DFT results

melt-quenched amorphous Al₂₄.₅Si₁₇O₃₃.₉N₂₄.₆; r²SCAN with HSE06's shift (remark: a learned potential made the glass); calculated Tauc bandgap Eg: 5.12 eV; real part of the refractive index at 633 nm: 1.804
melt-quenched amorphous Si₂₈.₃Ca₁₂.₇O₃₈.₃N₂₀.₆; r²SCAN with HSE06's shift (remark: a learned potential made the glass); calculated Tauc bandgap Eg: 5.57 eV; real part of the refractive index at 633 nm: 1.751
amorphous As10Se90; r²SCAN with HSE06's shift (remark: a learned potential made the glass; this method failed a lab check: Tauc gap, between like materials); calculated Tauc bandgap Eg: 1.54 eV
amorphous Al66Zr34 oxide; r²SCAN with HSE06's shift (remark: a learned potential made the glass); calculated Tauc bandgap Eg: 5.36 eV; real part of the refractive index at 633 nm: 1.877
melt-quenched amorphous Si₁₈.₆Al₁₄.₅Mg₄.₁O₆₂.₉; r²SCAN with HSE06's shift (remark: a learned potential made the glass); calculated Tauc bandgap Eg: 6.19 eV; real part of the refractive index at 633 nm: 1.552
amorphous Ge22Se78; r²SCAN with HSE06's shift (remark: a learned potential made the glass; this method failed a lab check: Tauc gap, between like materials); calculated Tauc bandgap Eg: 1.78 eV
melt-quenched amorphous Zr₂₀.₂La₁₂.₄Hf₂.₈O₆₄.₆; r²SCAN with HSE06's shift (remark: a learned potential made the glass); calculated Tauc bandgap Eg: 5.23 eV; real part of the refractive index at 633 nm: 2.117
melt-quenched amorphous Bi₁₄.₅W₁₂.₆Te₄.₄O₆₈.₅; r²SCAN with HSE06's shift (remark: a learned potential made the glass); calculated Tauc bandgap Eg: 3.70 eV; real part of the refractive index at 633 nm: 2.116
amorphous Hf77Al23 oxynitride with 21% N; r²SCAN with HSE06's shift (remark: a learned potential made the glass); calculated Tauc bandgap Eg: 4.12 eV; real part of the refractive index at 633 nm: 2.183
melt-quenched amorphous GeTe (atomic ratio Ge:Te = 24:76); r²SCAN with HSE06's shift (remark: a learned potential made the glass; this method failed a lab check: Tauc gap, between like materials); calculated Tauc bandgap Eg: 0.671 eV
melt-quenched amorphous Al₁₅.₇Si₁₂.₅Hf₈.₅Zr₃.₆O₃₃.₄N₂₆.₃; r²SCAN with HSE06's shift (remark: a learned potential made the glass); calculated Tauc bandgap Eg: 3.97 eV; real part of the refractive index at 633 nm: 2.028
melt-quenched amorphous La₂₁.₅Nb₁₃.₂O₆₅.₃; r²SCAN with HSE06's shift (remark: a learned potential made the glass); calculated Tauc bandgap Eg: 4.70 eV; real part of the refractive index at 633 nm: 2.086
melt-quenched amorphous Zr₂₆.₃Hf₃.₉Ta₂.₆O₆₇.₁; r²SCAN with HSE06's shift (remark: a learned potential made the glass); calculated Tauc bandgap Eg: 5.02 eV; real part of the refractive index at 633 nm: 2.192
amorphous Si60B40 oxynitride with 22% N; r²SCAN with HSE06's shift (remark: a learned potential made the glass); calculated Tauc bandgap Eg: 5.85 eV; real part of the refractive index at 633 nm: 1.578
melt-quenched amorphous Zr₂₁Hf₁₅.₂O₄₆.₆N₁₇.₂; r²SCAN with HSE06's shift (remark: a learned potential made the glass); calculated Tauc bandgap Eg: 3.68 eV; real part of the refractive index at 633 nm: 2.369
melt-quenched amorphous Hf₁₈.₁Al₁₃.₅Zr₃.₉O₆₄.₄; r²SCAN with HSE06's shift (remark: a learned potential made the glass); calculated Tauc bandgap Eg: 5.59 eV; real part of the refractive index at 633 nm: 1.968
melt-quenched amorphous Ta₃.₃Te₂₉.₅O₆₇.₂; r²SCAN with HSE06's shift (remark: a learned potential made the glass); calculated Tauc bandgap Eg: 3.67 eV; real part of the refractive index at 633 nm: 2.221
melt-quenched amorphous Ta₁₅.₇Ti₇.₇Hf₇.₄O₆₉.₃; r²SCAN with HSE06's shift (remark: a learned potential made the glass); calculated Tauc bandgap Eg: 4.26 eV; real part of the refractive index at 633 nm: 2.179
melt-quenched amorphous Zr₂₃.₄Hf₉.₉La₂.₁O₅₃.₅N₁₁; r²SCAN with HSE06's shift (remark: a learned potential made the glass); calculated Tauc bandgap Eg: 3.72 eV; real part of the refractive index at 633 nm: 2.296
melt-quenched amorphous Si₁₈.₂B₁₂.₄Al₅.₈O₆₃.₆; r²SCAN with HSE06's shift (remark: a learned potential made the glass); calculated Tauc bandgap Eg: 7.42 eV; real part of the refractive index at 633 nm: 1.477
melt-quenched amorphous La₁₁.₁Pb₉.₆Te₁₇.₇O₆₁.₆; r²SCAN with HSE06's shift (remark: a learned potential made the glass); calculated Tauc bandgap Eg: 3.42 eV; real part of the refractive index at 633 nm: 2.112
melt-quenched amorphous AsSbSeS (atomic ratio As:Sb:Se:S = 33:31:10:26); r²SCAN with HSE06's shift (remark: a learned potential made the glass; this method failed a lab check: Tauc gap, between like materials); calculated Tauc bandgap Eg: 0.981 eV
melt-quenched amorphous Ti₁₈.₁Ta₁₃.₁O₆₈.₈; r²SCAN with HSE06's shift (remark: a learned potential made the glass); calculated Tauc bandgap Eg: 4.16 eV; real part of the refractive index at 633 nm: 2.283
amorphous Ge40As17Se43; r²SCAN with HSE06's shift (remark: a learned potential made the glass; this method failed a lab check: Tauc gap, between like materials); calculated Tauc bandgap Eg: 0.977 eV
melt-quenched amorphous Si₂₂.₃Al₁₆.₂B₂O₃₄.₅N₂₅; r²SCAN with HSE06's shift (remark: a learned potential made the glass); calculated Tauc bandgap Eg: 5.30 eV; real part of the refractive index at 633 nm: 1.785
glassy (TiO₂)₀.₄₃₅(SiO₂)₀.₃₈₈(Nb₂O₅)₀.₁₇₆; r²SCAN with HSE06's shift (remark: a learned potential made the glass); calculated Tauc bandgap Eg: 4.35 eV; real part of the refractive index at 633 nm: 1.970
melt-quenched amorphous GeTeSe (atomic ratio Ge:Te:Se = 47:27:26); r²SCAN with HSE06's shift (remark: a learned potential made the glass; this method failed a lab check: Tauc gap, between like materials); calculated Tauc bandgap Eg: 0.655 eV
melt-quenched amorphous GaGeAsTe (atomic ratio Ga:Ge:As:Te = 5:11:25:59); r²SCAN with HSE06's shift (remark: a learned potential made the glass; this method failed a lab check: Tauc gap, between like materials); calculated Tauc bandgap Eg: 0.689 eV